{"compound": "wurtzite GaN", "system": "In(Ga)-Li(Ga) pair, charge -2, Cs symmetry, local vibrational mode: the 7th highest of 9, in a phonon gap", "method": "r²SCAN", "share of the mode's kinetic energy (on the defect's Li)": 0.34, "share of the mode's kinetic energy (on an N 2.03 Å from the defect's Li, the higher in share of 2 such)": 0.23, "share of the mode's kinetic energy (on an N 2.03 Å from the defect's Li, the lower in share of 2 such)": 0.07, "share of the mode's kinetic energy (on a nearby Ga)": 0.06, "share of the mode's kinetic energy (on an N 1.99 Å from the defect's Li)": 0.03, "angle of the motion from the c axis (for the defect's Li) [degrees]": 83}
{"compound": "gas-phase ligand exchange between Mo(N(CH3)2)4 and AlH3 yielding MoH(N(CH3)2)3 and AlH2(N(CH3)2)", "method": "ωB97X-D3(BJ)", "Mo-N distance (reacting bond in the first reactant) [Å]": 1.93, "Mo-N Mayer bond order (reacting bond in the first reactant)": 0.96, "Hirshfeld charge on the Mo in the first reactant [e]": 0.64, "Al-H distance (reacting bond in the second reactant) [Å]": 1.59, "Al-H Mayer bond order (reacting bond in the second reactant)": 0.95, "Hirshfeld charge on the Al in the second reactant [e]": 0.49}
{"compound": "amorphous oxide of In and Zn in the atomic ratio 1:2", "system": "In atom (bonded to 5 O; to 6 O without the defect; 2.38 Å from the defect) at an O vacancy (charge 0; the missing O was bonded to 3 In and 2 Zn; nearest metals Zn at 1.6 Å, In at 1.9 Å, In at 2.4 Å, Zn at 2.4 Å and In at 2.7 Å)", "method": "HSE06 on r2SCAN geometries", "remark": "such values missed their lab check, which had only other elements; a learned potential made the glass; includes a lasting rearrangement of the glass; the sign means little, as η is near 1", "quadrupole coupling C_Q of ¹¹⁵In [MHz]": 234}
{"compound": "Ge(100)-(2×1), with one H on each dimer atom", "system": "reaction Ge-H* + AlCl3 → Ge-Cl* + AlHCl2 (ligand's swap with surface hydrogen), 1.28 nm² cell", "method": "r2SCAN+rVV10", "remark": "not checked against measurements", "activation barrier (from the adsorbed state) [eV]": 0.83, "transition-state energy (relative to the separated reactants) [eV]": -0.03, "reverse barrier (from the adsorbed products) [eV]": 0.30, "overall barrier (largest rise from any state to a later one, desorption included) [eV]": 1.60}
{"compound": "clean (10-10) facet of AlN", "system": "ordered monolayer of the phosphonic acid C6H2F5O3P (R-PO(OH)2 → RPO3H* + H*, R = pentafluorophenyl, H* on a surface anion)", "method": "BEEF-vdW on rev-vdW-DF2 geometries", "remark": "this kind of calculation missed its lab check; at one density or more, protons moved, so the layer isn't quite the equation's product; at one density or more, the molecules pull a cation off the surface, and may etch it", "packing density with the lowest energy per molecule (out of 2.59, 3.24 and 4.32) [molecules/nm²]": 3.24}
{"compound": "amorphous oxide of In and Ga in the atomic ratio 1:5", "system": "Ga atom (bonded to 4 O; 3.92 Å from the defect) at an O vacancy holding one H (charge -1; as H on metal; the missing O was bonded to 3 Ga; nearest metals Ga at 1.7 Å, Ga at 1.8 Å, Ga at 2.2 Å, In at 3.2 Å and Ga at 3.4 Å)", "method": "HSE06 on r2SCAN geometries", "remark": "such values missed their lab check; a learned potential made the glass; metals trap two of the electrons, and in HSE06 such forms are almost never as stable as charge +1; the sign means little, as η is near 1", "quadrupole coupling C_Q of ⁷¹Ga [MHz]": -21.9}
{"compound": "surface reaction NH3(ads) + Br(ads) → NH2(ads) + HBr(ads) on Hf/N-terminated HfN(100)", "method": "harmonic transition-state theory on rev-vdW-DF2", "remark": "this method missed its lab check on barriers; freeing the products takes more than this barrier; only an estimate, as no saddle converged; a reactant or product has no intact minimum", "log10 of the forward rate constant in s⁻¹ (200 °C, per site at unit coverages)": -9.3, "log10 of the forward rate constant in s⁻¹ (300 °C, per site at unit coverages)": -5.7, "log10 of the forward rate constant in s⁻¹ (400 °C, per site at unit coverages)": -3.1}
{"compound": "isolated slab with 6 metal-atom layers built from bulk P42/nmc Hf0.5Zr0.5O2 in the (110) orientation", "system": "indexed on a 3.6 × 3.6 × 5.2 Å cell, Hf and Zr in alternate planes, with 1 HCl taken up on each face per 26 Å² cell", "method": "PBEsol on r2SCAN+rVV10 geometries", "remark": "not checked against measurements; the bare film is only metastable; it may have no barrier to the lower form; only metastable", "energy change from the bare film (per HCl taken up, negative if favorable) [eV]": -1.741}
{"compound": "reaction RhCp(CO)2* → Rh(cyclo[CCHCHCHCH])(CO)2* + H* on Rh(211) precovered with 7.9 O per nm²", "system": "1.78 nm² cell", "method": "optB88-vdW//rev-vdW-DF2", "remark": "the same calculation in rev-vdW-DF2 missed its lab check on clean surfaces' barriers; the layer rearranges into a higher form than its reference, and a lower one may exist; the clean surface was searched harder than the layer", "energy of the transition state less that on the clean surface, both relative to the gas [eV]": 2.84}
{"compound": "reaction H2O2* → 2 OH* on Ir(111) precovered with 1.9 hfac per nm²", "system": "1.61 nm² cell, hfac: hexafluoroacetylacetonate", "method": "optB88-vdW//rev-vdW-DF2", "remark": "not checked against measurements; an adsorbed state may be short-lived; the layer rearranges into a higher form than its reference, and a lower one may exist", "reaction energy (each species adsorbed separately) [eV]": -2.25}
{"compound": "α-cristobalite SiO2(101) with 4.9 single silanols per nm²", "system": "reaction O-Zr(C5H5)(NMe2)(OH)* + H2O → O-Zr(C5H5)(OH)2* + HNMe2 (co-reactant's ligand exchange; following O-H* + ZrCp(NMe2)3 → O-Zr(C5H5)(NMe2)2* + HNMe2 and then O-Zr(C5H5)(NMe2)2* + H2O → O-Zr(C5H5)(NMe2)(OH)* + HNMe2; the grafted Zr is bonded to one O of the surface), 1.63 nm² cell", "method": "HSE06-D3(BJ)//r2SCAN+rVV10 with a ωB97M-V cluster correction", "remark": "not checked against measurements", "adsorption energy before reaction (negative if bound) [eV]": -0.71, "reaction energy (from the separated reactants to the separated products) [eV]": -0.55, "reaction energy (from the separated reactants to the adsorbed products, before desorption) [eV]": -1.41, "desorption energy of the gaseous product [eV]": 0.86}
{"compound": "pristine Pt(111)", "system": "surface Pt atom (bonded to 9 Pt, and to Cl and Ti of the adsorbate; 0.1 Å above the adsorbate-free surface's top heavy atom; one of 2 alike) beside the adsorbed product of the step TiCl4 → TiCl3* + Cl*, coverage 0.94 per nm²", "method": "r2SCAN+rVV10", "remark": "the program warned about the relaxation's electronic state; the product may have lower forms", "shortest bond length Pt-Pt [Å]": 2.77, "longest bond length Pt-Pt [Å]": 2.87, "bond length Pt-Cl (to the adsorbate) [Å]": 2.64, "bond length Pt-Ti (to the adsorbate) [Å]": 2.95}
{"compound": "SiH2CH3 on Si-terminated Mo3Si(110) with 8.9 Cl atoms per nm² preadsorbed", "system": "1.35 nm² cell", "method": "optB88-vdW//rev-vdW-DF2", "remark": "the same calculation in rev-vdW-DF2 missed its lab check on clean surfaces; the layer rearranges into a higher form than its reference, and a lower one may exist", "formation energy (against CH4(g), SiH4(g) and H2(g)) [eV]": 0.83, "change in adsorption energy from the clean surface (positive if weaker) [eV]": 1.72}
{"compound": "Ni2Al3", "space_group": "P-3m1", "system": "(10-10) surface, D513 structure, 17.3 Å slab, cut between atomic planes 1.16 Å apart, with Al outermost on one side and Ni and Al on the other, reconstructed in a cell of 6.30 × 6.30 Å at 101°, on the side cut with Al outermost, for the Al atom 2.30 Å below the outermost atom", "method": "r²SCAN", "Bader charge [e]": 1.72, "shortest Al-Ni distance [Å]": 2.422}
{"compound": "Si dangling bond back-bonded to two Si and one O near the SiO2/Si(001) interface", "system": "1.2 Å into the Si from interface 1, total charge 0, reaction: Si• + NH3 → Si-NH2 + H", "method": "r²SCAN", "remark": "one path at one site in one model; the bonds that change differ from those named; the released atom ends up bonded, not free; only one step of a longer route, starting from an intermediate; the products have a lower arrangement; not checked against measurements", "reverse barrier [eV]": 0.38}
{"compound": "bilayer of ZrSSe (Se-Zr-S from the bottom) on GaSe with its upper layer shifted 5/12 of the cell's long diagonal from AbbA AcB stacking", "system": "sites lettered from the bottom, anions in capitals, strained to a common lattice, AbbA BaC is at 1/3", "method": "r2SCAN+rVV10", "remark": "not checked against measurements", "energy relative to AbbA BaC stacking [meV per unit cell]": 5.43, "interlayer spacing between the facing atomic planes [Å]": 3.315, "electrostatic potential step (vacuum above minus below) [mV]": 19.3}
{"compound": "non-polar orthorhombic (Pbcn) Hf0.5Zr0.5O2 with Ba on 6.25% of the cation sites and Ta on 12.5% of the cation sites", "system": "stress-free, one quasi-random Hf13Zr13Ta4Ba2O64 cell", "method": "GGA-PBEsol", "remark": "not checked against measurements", "shortest edge of the pseudocubic cell [Å]": 4.959, "middle edge of the pseudocubic cell [Å]": 5.230, "longest edge of the pseudocubic cell [Å]": 5.662}
{"compound": "amorphous Si2N2O with one added Ni atom", "system": "charge +1, Fermi level at mid-gap, mean over cells' lowest sites", "method": "r²SCAN", "remark": "not checked against measurements; a learned potential made the glass; the guest binds to a flaw of the glass in some cells", "solution energy (against bulk Ni) [eV]": 2.10, "solution energy (against a free Ni atom) [eV]": -2.49}
{"compound": "interstitial H in amorphous Sn-Zn oxide (Sn:Zn = 2:1)", "system": "charge -1, as a hydroxyl whose O is bonded to Zn at 2.05 Å, Zn at 2.10 Å, Sn at 2.14 Å, with the next O 2.07 Å from H", "method": "r²SCAN", "remark": "a learned potential made the glass; this method's wavenumbers just missed their lab check", "harmonic O-H stretch wavenumber [cm-1]": 3636, "O-H bond length [Å]": 0.970, "Bader charge of H [e]": 0.59}
{"compound": "HfSiO4", "space_group": "I41/amd", "system": "N on O's site next to Ti on Hf's site, charge 0, spin 1/2, about Cs symmetry, nucleus: Ti with 7 O at 2.01 to 2.27 Å and 1 N at 2.06 Å, part of the defect, 2.06 Å from the atom with the most spin", "method": "PBEsol on HSE06 geometries", "remark": "not checked against measurements", "quadrupole coupling eQVzz/h of ⁴⁷Ti [MHz]": 36.8}
{"compound": "the reaction AlI3* → AlI2* + I* on Al/Ni-terminated NiAl(110) precovered with 3.7 (Cp) per nm²", "system": "1.64 nm² cell", "method": "RPBE//rev-vdW-DF2", "remark": "the barrier may be too high, as the path starts above the reactants' lowest state; the saddle has no imaginary mode on a rigid slab; it binds differently on the clean surface; the clean surface's cell may differ in width; the clean surface's value is doubtful", "energy of the transition state less that on the clean surface, both relative to the gas [eV]": 2.44}
{"compound": "amorphous In-Zn oxide (In:Zn = 5:1)", "system": "O atom (bonded to 4 In; 1.80 Å from the defect) at an O vacancy holding one H (charge -1; as H on metal; the missing O was bonded to 3 In; nearest metals In at 1.8 Å, In at 2.1 Å, In at 2.4 Å, In at 3.4 Å and In at 3.6 Å)", "method": "LAK on r2SCAN geometries", "remark": "such values missed their lab check; a learned potential made the glass; it may ionize in a larger cell; metals trap two of the electrons, and in HSE06 such forms are almost never as stable as charge +1; the sign means little, as η is near 1", "quadrupole coupling C_Q of ¹⁷O [MHz]": -3.20}
{"compound": "pristine (010) facet of β-phase Ga2O3", "system": "surface Ga atom (bonded to 3 O, and to Cl of the adsorbate; 0.2 Å below the adsorbate-free surface's top heavy atom) beside intact adsorbed HfCl4, coverage 0.73 per nm²", "method": "r2SCAN on r2SCAN+rVV10 geometries", "remark": "the surface is metastable, as it has a lower form; at best metastable, as a reacted form is lower; a bond of the surface opens", "Bader charge of Ga (ground state) [e]": 1.82, "Bader charge of Ga (with the core hole, counting its charge) [e]": 2.18}
{"compound": "the reaction CH3OH* → CH3O* + H* on Mo(110) precovered with 1.7 C6H6 per nm²", "system": "1.75 nm² cell", "method": "r2SCAN+rVV10//rev-vdW-DF2", "remark": "the same calculation in rev-vdW-DF2 missed its lab check on clean surfaces' barriers", "activation barrier from the adsorbed reactant [eV]": 0.30, "reverse activation barrier from the separately adsorbed products [eV]": 1.97}
{"compound": "the reaction Ni(CH2CHCH2)2(g) + 2 SiH3N(CH3)2(g) → NiSi2(s) + CH3CHCH2(g) + 2 HN(CH3)2(g) + CH2CCH2(g) + 2 H2(g)", "method": "CCSD(T) with measured sublimation enthalpies and rev-vdW-DF2's formation energy of the solid", "reaction enthalpy at 298 K [eV]": -0.53}
{"compound": "cell of 16 MgO formula units in the NaCl structure with 8 Be substituting for Mg", "system": "lowest arrangement found, stress-free", "method": "GGA-PBEsol", "remark": "not checked against measurements; the rock-salt cell is probably only metastable; the rock-salt cell is far from its ideal form", "energy relative to 0.5 rock-salt MgO + 0.5 wurtzite BeO [meV per formula unit]": 282.0}
{"compound": "Zr in place of one Pt atom 4.0 Å below the Si-terminated PtSi(011) surface", "system": "axes b < a < c", "method": "BEEF-vdW on rescaled rev-vdW-DF2 geometries", "remark": "the same calculation in rev-vdW-DF2 missed its lab check on pure metals", "substitution energy (Zr taken from solid Zr, Pt returned to solid Pt) [eV]": 0.55}
{"compound": "Mn substituting for Si at the (101) twin boundary in MnP-type NiSi", "system": "0.99 solute atoms per nm²", "method": "r²SCAN", "remark": "not checked against measurements; a lower structure may exist", "segregation energy from the same sort of site in bulk NiSi (negative if bound) (most stable site) [eV]": -0.38}
{"compound": "O in-diffusion at Si-terminated tetragonal MoSi2(112)", "system": "the most weakly bound atom of an adsorbed layer of 9.7 O atoms/nm² (8 per cell), with the others left on the surface, from its most stable site on the surface to that up to 2.15 Å deep", "method": "r2SCAN+rVV10 on rescaled rev-vdW-DF2 geometries", "remark": "not checked against measurements; the layer reconstructs the surface, and other reconstructions may be lower; metastable, as a structure with another adatom moved lies lower", "overall barrier (without zero-point energy) [eV]": 1.52}
{"compound": "Ge at an Zr site in a-Zr41Si11N48", "system": "mean over sites", "method": "PBEsol on r2SCAN geometries", "remark": "not checked against measurements; a learned potential made the glass; some hops differ from the host atom's; sites were chosen for an easy hop of the host's atom", "binding energy to a neighbouring Zr vacancy (positive if they attract) [eV]": 0.39}
{"compound": "amorphous oxide of In and Zn in the atomic ratio 2:1", "system": "Zn atom (bonded to 5 O; 3.07 Å from the defect) at interstitial H (charge +1; as a hydroxyl; nearest metals Zn at 2.4 Å, In at 2.5 Å, Zn at 2.5 Å, In at 2.9 Å and Zn at 3.1 Å)", "method": "HSE06 on r2SCAN geometries", "remark": "such values missed their lab check; a learned potential made the glass; the sign means little, as η is near 1", "quadrupole coupling C_Q of ⁶⁷Zn [MHz]": -17.7}
{"compound": "orthorhombic-phase (100) Hf0.5Zr0.5O2 on top of a-SiO2", "system": "Zr atom (bonded to 6 O at 2.09 to 2.29 Å; 2.1 Å from the defect's centre; 4.1 Å into the orthorhombic Hf0.5Zr0.5O2 from the interface) at an O vacancy (charge 0; 3.0 Å into the orthorhombic Hf0.5Zr0.5O2 from the interface) in a stack", "method": "HSE06 ΔSCF", "remark": "atoms' shifts narrowly missed their lab check; one small model of the interface; the alloy is an ordered stand-in", "core-level Zr 3d binding-energy shift (relative to the mean line inside the orthorhombic Hf0.5Zr0.5O2 without the defect) [eV]": -0.62}